{"compound": "TiCrSi3C5", "space_group": "P3m1", "method": "DFT (LDA)", "calculated bandgap [eV]": 0.0}
{"compound": "ZrTiPt₂Si₂", "space_group": "P4̄m2, #115", "system": "biaxial ε∥ = -0.8%, (100) plane", "method": "r2SCAN+D3(BJ)", "calculated bandgap [eV]": 1.2}